Task: estimate the r2SCAN result for orthorhombic SrPd4B in Pnma.
Answer: Vzz at the Sr nucleus -4.62 ×10²¹ V/m², Sr quadrupolar asymmetry parameter ηQ 0.83, absolute value of eQV_zz/h at the strontium nucleus 34.1 MHz, highest NQR transition frequency for Sr 5.36 MHz, Vzz at the B nucleus -0.65 ×10²¹ V/m² and B quadrupolar asymmetry parameter ηQ 0.59

Task: estimate the r2SCAN result for tetragonal VMo2Si in P42/mmc.
Answer: unscreened plasma frequency 4.52 eV, Fermi velocity vF (rms) 4.75 ×10⁵ m/s, resistivity–mean free path product (ρλ) 11.8 ×10⁻¹⁶ Ω m², minimum plasma frequency 4.21 eV, largest principal plasma frequency 4.67 eV and ρλ product along the best axis 11.1 ×10⁻¹⁶ Ω m²

Q: What does r2SCAN give for monoclinic MgRh2Zn3 in P21/m?
A: The width of the hyperbolic frequency range is 0.00 eV and the mean ε2 over 800–2500 nm (interband only, no Drude term) is 30.

Task: estimate the r2SCAN result for YMgCo2Ni2 in Imm2.
Answer: modulus of rigidity 48.8 GPa, Young's modulus of elasticity 129 GPa, Poisson ratio 0.32, density ρ 6.74 g cm⁻³, modulus of hydrostatic compression 121 GPa and universal elastic anisotropy index 0.64